{"formula": "As3Ba2Pd4Sb", "sg": "P-4m2, no. 115", "xc": "DFT (r2SCAN)", "NN Pd–As separation [angstrom]": 2.61, "NN Pd–Sb separation [angstrom]": 2.66, "NN Ba–Pd separation [angstrom]": 3.41}
{"formula": "AlH4", "sg": "P-31m", "xc": "r2SCAN+rVV10", "dNN(H–H) [angstrom]": 0.74, "NN Al–H separation [angstrom]": 1.74}